[harmonic transition-state theory on optB88-vdW//rev-vdW-DF2] CH2CH(ads) → C2H2(ads) + H(ads) on RhAl(110) with mixed Al/Rh termination (remark: the same calculation in rev-vdW-DF2 missed its lab check on barriers): log10 of the forward rate coefficient in s⁻¹ at 200 °C = 6.5, log10 of the forward rate coefficient in s⁻¹ at 300 °C = 7.6, log10 of the forward rate coefficient in s⁻¹ at 400 °C = 8.4, log10 k_b (s⁻¹ per site, unit coverages) at 300 °C = 3.7
[r²SCAN+rVV10] Mo_5 cluster on the clean α-MoO3(010) surface, most stable 3D or vertical isomer (remark: an atom lies within the surface): d_min(Mo-Mo) in the cluster = 2.28 Å, shortest distance to a surface O atom = 1.95 Å, sum of the Bader charges of the cluster atoms = 5.73 e, net spin magnetisation of the cluster by Hirshfeld partitioning = 0.0 μB, adhesion energy relative to the free cluster frozen in its supported geometry (positive = bound) = 18.20 eV
[RPBE] TiN(100)-supported Cu_4 cluster (bare support), unreacted with the surface (remark: the same calculation in r2SCAN+rVV10 missed its lab check): energy of the heaped or upright form less the flat-lying form = 0.04 eV
[r²SCAN + dilute-defect thermodynamics with r²SCAN vibrations] hafnium silicide (Hf2Si) (space group I4/mcm), V(Si) (remark: this method missed its lab check on diffusion in compounds): log10 c_eq (per lattice site) at 400 °C, stoichiometric composition = -19.3, log10 of the equilibrium defect concentration per lattice site at 400 °C with 0.2 at.% excess Hf = -3.3, log10 of the equilibrium defect concentration per lattice site at 400 °C with 0.2 at.% excess Si = -30.5
[vdW-DF2] Ta(NMe2)5 adsorbed on Ir(111), with a quarter layer of O in fcc hollows (2×2), adsorbed as the whole molecule, 0.98 per square nanometre (remark: not checked against measurements; at best metastable, as a reacted form is lower in r2SCAN+rVV10): adsorption energy, negative when adsorption is favourable = -1.34 eV
[r2SCAN] β-Si3N4 (space group P6_3/m), Rh(Si), μ_tot(q = -2) = 1 μB, μ_tot(q = -3) = 0 μB, q = -2 in a metastable atomic configuration (remark: one charge is never the lowest (negative U); the spin is unsure; this method missed its lab check): transition level ε(2−/3−) measured from the VBM = 3.82 eV, transition level ε(2−/3−) measured down from the CBM = 1.16 eV
[r²SCAN+rVV10] amorphous InGaZnO4, reaction Ga-O + HF → Ga-F + H-O of one molecule with one Ga-O bond, at one 2 Å bond picked for a low transition state, with the attacked Ga bonded to 5 O, and the leaving O to 2 Ga and 2 In at angles of 93°, 100° and 121° to the bond (remark: a learned potential made the glass; other bonds change too; the molecule splits at another bond first; the attacked bond doesn't fully break): reaction-energy zero-point correction ΔZPE (free gas and pristine glass as reference) = 0.11 eV
[r²SCAN+rVV10//rev-vdW-DF2] decomposition of surface-bound CCO to surface-bound C2 and oxygen adatom on Rh(211) (remark: not checked against measurements; the slab's lower magnetic state isn't used): energy of reaction with all species adsorbed separately = -0.02 eV
[PBEsol ΔSCF on HSE06 geometries] amorphous La2O3 on amorphous SiO2, O atom (bonded to 2 Si at 1.59 to 1.60 Å with an angle of 148°; 5.6 Å into the amorphous SiO2 from the interface) in a stack (remark: atoms' shifts narrowly missed their lab check; one small model of the interface; includes this model's interface dipole): O 1s chemical shift from the average binding energy in the bulk-like region of the amorphous La2O3 = 3.99 eV, initial-state contribution to the O 1s core-level shift relative to the mean line inside the amorphous La2O3 = 1.75 eV, screening contribution to the O 1s binding energy shift relative to the average in the amorphous La2O3 interior = 2.24 eV
[r²SCAN + a Boltzmann size-effect model] A15 Mo3Sn (space group Pm-3n), (110) surface orientation, [001] transport direction, no grain boundaries, purely diffuse surface scattering (remark: not checked against measurements; its bulk resistivity comes from a calculation that missed its lab check): resistivity of a 5 nm wide square wire at 295 K = 37.3 micro-ohm cm, resistivity of a 10 nm wide square wire at 295 K = 27.0 micro-ohm cm, resistivity of a 20 nm wide square wire at 295 K = 22.1 micro-ohm cm
[r²SCAN+rVV10] layered hexagonal (held flat) AlN with Mg on 4.17% of the cation sites and V on 2.08% of the cation sites, stress-free, one quasi-random Al45Mg2VN48 cell: average Bader charge of Al = 2.53 e, average Bader charge of Mg = 1.71 e, average Bader charge of V = 2.03 e, average Bader charge of N = -2.48 e
[rev-vdW-DF2//r²SCAN+rVV10] Si(100)-(2×1), with one H on each dimer atom, carrying the product of MoO2Br2 → MoOBr2(H)* + O* (with what it took from the surface in brackets), reaction MoHOBr2* + H2 → MoH2Br2(OH)*, lateral cell area: 1.18 nm² (remark: not checked against measurements; a higher saddle may lie on the way): transition-state energy relative to the adsorbed state = 1.48 eV, ΔE_TS (vs. separated reactants) = 1.42 eV